compound  system  method  density of states within about 0.4 eV of the Fermi energy [states/eV per atom]  electron spin polarization in an energy window around EF [%]  cell spin magnetic moment [μB]  highest spin moment of any atom [μB]
trilayer nickelate Ni3La4O8  Pb-on-Ni substitution (site 2 of 2), 1 of 6 replaced  r2SCAN  0.091  32.13  3.998  0.874